* amorphous In-Ga oxide (In:Ga = 1:5), O atom (bonded to 1 In and 2 Ga; 2.18 Å from the defect) at an O vacancy (charge 0; the missing O was bonded to 4 Ga; nearest metals Ga at 1.9 Å, Ga at 1.9 Å, Ga at 2.4 Å, Ga at 2.8 Å and Ga at 3.1 Å): DFT (r2SCAN) (remark: not checked against measurements; a learned potential made the glass; includes a lasting rearrangement of the glass; with the core hole its sign may differ) initial-state O 1s binding-energy shift (relative to its element's mean in the defect-free film) -0.35 eV, initial-state O 1s binding-energy shift (relative to the same atom without the defect) -0.07 eV
* anatase TiO2 with 1 Sc for Ti and 1 Sb for Ti in 16 formula units, lowest arrangement found, stress-free, space group Pm, the ideal anatase cell's axes a ≤ b: PBEsol on r²SCAN+rVV10 geometries (remark: this method missed its lab check) optical permittivity along a 6.42, optical permittivity along b 6.36, optical permittivity along c 5.93
* bare Si(111), with adatoms and rest atoms (2×2), etch step SF6(g) → 2 F (each on 1 Si) + SF4 (near the surface, with no covalent bond to it), with the surface's Si-Si parted (SF6 breaking its S-F bond), 1.54 nm² cell: rev-vdW-DF2//r²SCAN+rVV10 (remark: not checked against measurements) activation barrier (from the adsorbed state) 0.18 eV, transition-state energy (relative to the separated reactants) -0.06 eV, reverse barrier 4.41 eV, overall barrier (largest rise from any state to a later one) 0.18 eV
* aluminum [#225], substitutional Ni: DFT (r2SCAN) magnetic moment of Ni 0 μB, relaxation volume -9.7 Å³, shortest Ni-Al distance 2.75 Å
* γ-InSe [R3m], interstitial Cr: hybrid DFT (HSE06) (remark: a lower state may be missing; this method missed its lab check on levels) emission width at 300 K (electron capture at charge +2) 0.22 eV
* freestanding (110)-oriented nonpolar Pbcn Hf0.5Zr0.5O2 thin film with a thickness of 4 cation layers, indexed on a 5.0 × 5.7 × 5.2 Å cell, Hf and Zr in alternate planes, with 2 H2O taken up on each face per 39 Å² cell: r²SCAN+rVV10 (remark: not checked against measurements) effective coordination number in cation layer 1 (counted from the surface, mean of both faces) 5.8, effective coordination number in cation layer 2 (counted from the surface, mean of both faces) 5.8
* surface reaction TiCl4(ad) → TiCl3(ad) + Cl(ad) on the Si termination of C54-TiSi2(111) in the presence of 5.9 preadsorbed I atoms per nm², 1.36 nm² cell: optB88-vdW//rev-vdW-DF2 (remark: the same calculation in rev-vdW-DF2 missed its lab check on clean surfaces' barriers; the layer has a lower arrangement that the search missed; any barrier to entering the layer is left out; only an estimate, as no saddle converged) energy of the transition state relative to the gas-phase reactant -0.09 eV
* GaAs [F-43m], Cd on Ga's site at the Ga core of the 90° Shockley partial, Burgers vector 1/6⟨112⟩, line along ⟨110⟩, glide plane (111), core structure: glide set, with the double-period reconstruction, one defect per 16.0 Å of line: HSE06 on r²SCAN geometries (remark: not checked against measurements; includes the potential of a charged line, which depends on the cell) transition level above the bulk valence band (+1/-1, at the core) 0.78 eV
* Zr_Ni substitutional defect in amorphous Ni55W45, mean over sites: RPBE on r²SCAN geometries (remark: not checked against measurements; a learned potential made the glass; only 1 site gave a value; sites were chosen for an easy hop of the host's atom) binding energy to a neighbouring Ni vacancy (positive if they attract) -0.60 eV
* Ta5N6 [#193], one F atom captured by the Ta monovacancy, the lowest of the inequivalent Ta sites, F next to 2 Ta and 4 N: DFT (r2SCAN) (remark: the real crystal is probably full of vacancies, unlike this ideal one; rough, from a coarse k-mesh) relaxation volume 4.8 Å³
* hydroxyl-covered hexagonal La2O3(0001) bearing 10.0 OH groups per square nanometer, surface O atom (bonded to 5 La; 3.3 Å below the adsorbate-free surface's top heavy atom) beside reacted Cl2 (split into 2 × Cl (on La)), coverage 0.83 per nm²: PBEsol ΔSCF on r²SCAN+rVV10 geometries (remark: its lab check passed, but had no case like this; one of several forms of this termination; the surface is metastable, as it has a lower form; the substrate's O line converged slowly; other products may be lower; a little less sure, as it converged slowly) core-level O 1s binding-energy shift (relative to the substrate's own line) -0.31 eV
* an O vacancy near the interface of orthorhombic HfO2(100) on amorphous SiO2, 3.0 Å into the orthorhombic HfO2 from interface 2, at a site bonded to 4 Hf: DFT (r2SCAN) (remark: one site in one model; the same calculation in HSE06 missed its lab check) effective correlation energy U (charge 0) 1.24 eV, effective correlation energy U (charge -1) -0.24 eV
* interfacial diffusion of O at the Mo(110)/Ru(0001) coincidence interface, matched at 15:16 surface cells, rotated by 24.7°, Ru strained by 3% and 0.9%: DFT-PBEsol (remark: the same calculation in r2SCAN missed its lab check; an idealized interface) energy of the substitutional O above the most stable state of O there 0.48 eV, energy of the interstitial O above the most stable state of O there 0.00 eV
* MeCpPtMe3 + CH3CH2OH gas-phase protolysis to Pt(CH3CH2O)(CH3)3 + MeCpH, MeCpH: 1-methylcyclopentadiene: ωB97M-V//ωB97X-D3(BJ) Eckart tunneling factor at the highest transition state (100 °C) 1, Eckart tunneling factor at the highest transition state (200 °C) 1, Eckart tunneling factor at the highest transition state (300 °C) 1, Eckart tunneling factor at the highest transition state (400 °C) 1
* CuInP2S6-type monolayer of CuGaP2S6 in its polar form, the polar form is taken with its dipole pointing up, in an applied vertical field D/ε0, positive upward, atoms held fixed, steps are vacuum above minus below, without the applied field's own drop: HSE06 on r²SCAN+rVV10 geometries (remark: not checked against measurements) electrostatic potential step at -2 V/nm -519.3 mV, electrostatic potential step at 0 V/nm 479.2 mV, electrostatic potential step at 2 V/nm 1477.1 mV
* α-aluminum oxide, W dopant on an Al site, net spin 2 μB at charge +1 and 3 μB at charge 0: DFT (r2SCAN) (remark: a lower state was found; such barriers missed their lab check, and real ones can be far lower) classical capture barrier from the configuration-coordinate curves (electron capture at charge +1) 1.45 eV, Marcus capture barrier (electron capture at charge +1) 1.46 eV, classical capture barrier from the configuration-coordinate curves (hole capture at charge 0) 1.55 eV, Marcus capture barrier (hole capture at charge 0) 1.44 eV
* rearranged form of amorphous InGaZnO4 with OH, then modified (added HCl: 5.2 per nm²), recoil ejection of H2O from the surface, kick along the outward normal to the group H2O as a whole, which has no covalent bonds to the surface and whose O lies 1.08 Å below the highest atom, 1.16 nm² cell at 0 K: HSE06 on r²SCAN geometries (remark: not checked against measurements; a learned potential made the glass) frozen-atom removal energy (to take neutral H2O far away with every atom frozen) 1.08 eV
* reaction Rh(acac)(cod)* → Rh(acac)* + cod* on Rh(111) precovered with 5.1 O per nm², 1.57 nm² cell, acac: acetylacetonate, cod: 1,5-cyclooctadiene: r²SCAN+rVV10//rev-vdW-DF2 (remark: the same calculation in rev-vdW-DF2 missed its lab check on clean surfaces' barriers; the barrier may be far too high, as the path may not begin at the reactant's lowest pose; the clean surface's value is doubtful; only an estimate, as no saddle converged; the slab's lower magnetic state isn't used; it binds differently on the clean surface) energy of the transition state less that on the clean surface, both relative to the gas 1.28 eV
* Mo(110)-(2×1)-O with O in threefold hollows at half-monolayer coverage, band of the twist of NH2 bonded to Mo and N (mixed with the rock of NH2 bonded to Mo and N; one mode per cell) at the reacting site after the step N2H4 → NHNH2* + H* (N2H4 dissociates at a bond to H), 1.1 nm² cell: r²SCAN+rVV10 (remark: not checked against measurements; the product may have lower forms) infrared intensity (per cell, field normal to the surface) 0.0 km/mol
* NH3 on CN-precovered Ir(111) (6.8 CN/nm²), 1.03 nm² cell: rev-vdW-DF2 (remark: this method missed its lab check on clean surfaces; the search may have missed a lower arrangement of the layer) adsorption energy (negative if bound) -2.13 eV, change in adsorption energy from the clean surface (positive if weaker) -0.83 eV
* wurtzite AlN with Be on 12.5% of the cation sites and Ge on 12.5% of the cation sites, stress-free, one quasi-random Al36Be6Ge6N48 cell, lowest unconstrained path found for polarization reversal in 48 formula units: HSE06 on r²SCAN+rVV10 geometries calculated band gap (at the transition state) 4.07 eV
* hydroxylated monoclinic-phase HfO2 (-111) bearing 2.3/nm² terminal OH and 2.3/nm² bridging OH, ordered monolayer of the aminosilane C8H21NSi (O-H* + R-SiMe2(NMe2) → O-SiMe2R* + HNMe2, R = butyl), 2.29 molecules per nm², 1 per cell: rev-vdW-DF2 (remark: this kind of calculation missed its lab check; such changes were mostly too negative) change in work function on coating (the step in the vacuum level, with no band bending) -0.29 eV
* Ru(0001), with a quarter layer of O in hcp hollows (2×2), surface Ru atom (bonded to 9 Ru, and to Si of the adsorbate; 1.2 Å below the adsorbate-free surface's top heavy atom) beside intact adsorbed SiH2, coverage 0.99 per nm²: RPBE ΔSCF on r²SCAN+rVV10 geometries (remark: its lab check passed, but had no case like this; a bond of the surface opens) core-level Ru 3d5/2 binding energy (from the Fermi level, calibrated to one measured line) 279.67 eV, core-level Ru 3d5/2 binding-energy shift (relative to the substrate's own line) -0.32 eV
* gallium nitride, defect pair of an Al dopant on a Ga site and a Li dopant on a Ga site, charge 0, spin 1, about C1 symmetry, nucleus: Ga with 4 N at 1.93 to 1.95 Å, 1.95 Å from the atom with the most spin, the lower in isotropic coupling's size of 2 such: hybrid DFT (HSE06) (remark: the isotropic part lacks core polarization) principal ⁶⁹Ga hyperfine value (smallest in size) -48.9 MHz, principal ⁶⁹Ga hyperfine value (middle in size) -49.9 MHz, principal ⁶⁹Ga hyperfine value (largest in size) -51.3 MHz
* reactant-side complex (gas-phase protolysis, WCl2F3 + HF → WClF4 + HCl), doublet: ωB97X-D3(BJ) H-Cl distance (bond that the reaction forms) 2.39 Å, H-Cl Mayer bond order (bond that the reaction forms) 0.07
* amorphous Ga-Zn-O with Ga:Zn = 2:1, O atom (bonded to 3 Ga; to 2 Ga and 1 Zn without the defect; 2.77 Å from the defect) at interstitial H (charge +1; as a hydroxyl; nearest metals Ga at 2.4 Å, Ga at 2.5 Å, Zn at 2.5 Å, Ga at 2.6 Å and Ga at 3.4 Å): DFT (r2SCAN) (remark: such values missed their lab check; a learned potential made the glass; includes a lasting rearrangement of the glass) quadrupole coupling C_Q of ¹⁷O 5.82 MHz, field-gradient asymmetry η 0.09
* AlN (wurtzite), Zn content 16.7% and Ti content 16.7% of cation sites, (0001) film at -3% biaxial strain, one quasi-random Al32Zn8Ti8N48 cell, uniform polarization reversal through the layered hexagonal structure: r²SCAN+rVV10 (remark: this method missed its lab check; real films switch at far lower fields) intrinsic coercive field from the path's steepest slope (forward) 45.3 MV/cm, intrinsic coercive field from the path's steepest slope (backward) 43.5 MV/cm
* aluminum phosphide [#216], in tension along [110], other stresses relaxed: DFT (r2SCAN) lowest phonon frequency (over a small supercell's wavevectors without the translations, negative if imaginary, at 22.5% tensile strain) 3.30 THz
* single platinum adatom at the B-type step edge, with its triangular microfacet, on silver (111): transition-state theory on RPBE with r²SCAN+rVV10's prefactor (remark: the same calculation in r2SCAN+rVV10 missed its lab check on barriers; the adatom is metastable, as it's lower once it enters or rearranges the surface) rate per path of hopping along the step's foot (25 °C) 49000 s⁻¹, rate per path of hopping along the step's foot (100 °C) 1.6e+06 s⁻¹, rate per path of hopping along the step's foot (250 °C) 8.6e+07 s⁻¹, rate per path of hopping along the step's foot (400 °C) 7.8e+08 s⁻¹
* dehydrated amorphous SiO2 with strained, exposed Si sites and 1.4 free OH/nm², surface Si atom (bonded to 4 O, and to Co of the adsorbate; 1.5 Å below the adsorbate-free surface's top heavy atom) beside intact adsorbed CoCp(CO)2, coverage 0.69 per nm²: r²SCAN+rVV10 (remark: one small patch, and a learned potential made the glass; the surface is metastable, as it has a lower form; at best metastable, as a reacted form is lower) shortest bond length Si-O 1.70 Å, longest bond length Si-O 1.73 Å, bond length Si-Co (to the adsorbate) 2.62 Å
* additional N atom in a-W4N, in one cell, at the highest saddle of the easiest endless path, with nearby atoms W 1.97, W 1.98, W 2.11, W 2.12 Å away: DFT (r2SCAN) (remark: a learned potential made the glass) Bader charge of N -1.44 e, rough partial volume of N 8.1 Å³, largest displacement of a host atom (one of W) 0.52 Å
* Ga2O3 (amorphous), O atom (bonded to 3 Ga at 1.87 to 1.93 Å), defect-free, quenched sample 7: HSE06 on r²SCAN geometries (remark: such values missed their lab check; a learned potential made the glass) quadrupole coupling C_Q of ¹⁷O 5.23 MHz